Simulation summary

formula; symmetry; case; theory; result
In₃Al₂As₄Sb; Imm2; (100) face, 8.5 Å thick film; PBEsol; conduction band minimum below the vacuum level 4.05 eV
La₂Ru₂Ga₂C; C2/m; -; r2SCAN; average volume per atom 20.0 A^3/atom